crystal  symmetry  system  experiment  theory  remark  result
antimony selenide bromide  P3m1  P3m1 chemical order, 12% hetero-pairs  -  HSE06+D3(BJ)  -  density of states within about 0.4 eV of the Fermi level 0.332 states/eV per atom
barium copper phosphide BaCu4P2  R-3m  (0001) biaxial strain, ε = -2%  -  PET-OMat-S (machine-learned potential)  -  energy relative to the unstrained cell 7.957 meV/atom; mean in-plane stress, positive in tension -3.969 GPa
Mg2NaAlSe4  I-42m  -  -  DFT-PBEsol  doubtful  hole mass (harmonic mean over directions) 0.529 m_e
AsS2  C2/m  -  -  HSE06+D3(BJ)  -  theoretical band gap 1.40 eV
RbCoO6I  P312  -  -  DFT-PBEsol  without LO-TO splitting  top optical phonon 679 cm⁻¹
intermetallic LaAu4In2  I4/mmm  -  -  HSE12s  -  theoretical band gap 0.00 eV
chalcopyrite zinc tin diphosphide  I-42d  (110) biaxial strain, ε = +1%  -  DFT-r2SCAN  -  volume 22.9 Å³ per atom
potassium aluminum gallium sulfide K2AlGaS4  C2  -  -  DFT-r2SCAN  -  mean electron mass 0.43 electron masses
ordered GeS1.5Se0.5  -  free-standing 2D crystal, same cell size and shape as Sn2S3Se  -  HSEsol  -  theoretical smallest direct gap 1.300 eV
Sn2SSe  -  sheet  -  SCAN  -  electron affinity 3.23 eV
francium copper silver arsenide Fr3CuAg2As2  C2/m  -  -  DFT-PBEsol  doubtful  static permittivity 14.0
ditantalum boride  I4/mcm  +1.5% uniaxial strain parallel to [100]  unstrained Ta2B (C16, I4/mcm): density 15.18 g/cm³ (X-ray density); unstrained Ta2B (CuAl2 type (C16), I4/mcm): a = 5.78, c = 4.86 Å  DFT-r2SCAN  -  lattice constant c 4.850 Å; density 15.02 g/cm³; mean distance to the nearest neighbour 2.462 Å; shortest distance from Ta to its first shell of neighbours 2.480 Å; longest distance from Ta to its first shell of neighbours 3.119 Å; mean transverse strain -0.302 %
platinum indium germanide Pt5InGe  P4/mmm  (001) biaxial strain, ε = -0.75%  -  DFT-r2SCAN  -  density of states within about 0.2 eV of the Fermi level 0.409 states/eV per atom; energy relative to the unstrained cell 1.605 meV/atom; mean in-plane stress, positive in tension -2.215 GPa
barium ruthenium oxide Ba2Ru3O8  C2/m  (001) biaxial strain, ε = -3.6%  -  MACE-MPA-0 (machine-learned potential)  -  energy relative to the unstrained cell 9.398 meV/atom; mean in-plane stress, positive in tension -2.602 GPa
C2H8N4O3  P21/c  2 GPa  -  r²SCAN+D4  -  hole mass (harmonic mean over directions) 3.155 m_e
C5N4  R3c  -  -  BEEF-vdW  -  energy of formation 0.59 eV per atom
silver cadmium aluminum sulfide AgCd2AlS4  I-42m  -  -  DFT-PBEsol  -  elastic constant C33 79.12 GPa; elastic constant C44 26.46 GPa; Poisson's ratio (Hill average) 0.369; longitudinal speed of sound in a polycrystal 4.556 km/s; transverse speed of sound in a polycrystal 2.073 km/s; elastic Debye temperature 245.8 K
strontium gallium phosphide SrGa2P2  P63/mmc  -  -  DFT-HSE06  -  theoretical band gap 0.64 eV
barium lead sulfide Ba2PbS3  P-3m1  -  -  WC  -  lowest optical phonon at the zone centre (negative if imaginary) 46.57 cm⁻¹
lithium lutetium niobium oxide LiLu2NbO6  P21/c  (010) biaxial strain, ε = -1.6%  -  DFT-PBEsol  doubtful  hole mass (harmonic mean over directions) 2.850 m_e
CuCoSnSe4  Imma  -  -  DFT-PBEsol  -  energy of formation -0.30 eV per atom
intermetallic Re3FePdNi3  P4mm  same cell size and shape as Co3FePdNi3  -  DFT-r2SCAN  -  theoretical band gap 0.00 eV
YCdAsO  P4/nmm  -  -  DFT-PBEsol  -  density 6.595 g/cm³; mean distance to the nearest neighbour 2.505 Å; lattice constant a 4.049 Å; lattice constant c 8.976 Å; mean distance from the Cd site to its 8 nearest neighbours 2.804 Å
CoNi12Li3  P4/mmm  -  -  PET-OMat-S (machine-learned potential)  without LO-TO splitting  top optical phonon 478 cm⁻¹
intermetallic Nb6MoCo  Pmmm  -  -  optB88-vdW  -  density of states within about 0.2 eV of the Fermi level 0.798 states/eV per atom
BaPd3Ge  Imma  -  -  r²SCAN-L  -  density of states within about 0.2 eV of the Fermi level 0.446 states/eV per atom
intermetallic ZrAu3  Pmmn  (010) biaxial strain, ε = -1.5%  -  OFR2  -  density of states within about 0.2 eV of the Fermi level 0.491 states/eV per atom
intermetallic LaCu5  F-43m  -  -  OFR2  -  volume 14.9 Å³ per atom
strontium rhodium phosphide SrRh4P3  P4/mmm  +3.6% shear, axes [110] and [001]  -  MS1  -  density of states within about 0.2 eV of the Fermi level 0.319 states/eV per atom
Ca2PtNi3  R-3m  -  -  HISS  -  density of states within about 0.2 eV of the Fermi level 0.327 states/eV per atom; shear modulus (Hill average) 48.20 GPa; Young's modulus (Hill average) 125.8 GPa; elastic constant C11 169.6 GPa; elastic constant C12 68.03 GPa; elastic constant C13 76.42 GPa
C8H32B6CrO2  P21/c  3 GPa  -  DFT-HSE06  not the ground state; doubtful: the run may have ended in a false, metastable or unconverged electronic or spin state  mean electron mass 5.30 electron masses
TlInB2O6  R-3  -  -  DFT-r2SCAN  -  hole mass (harmonic mean over directions) 1.486 m_e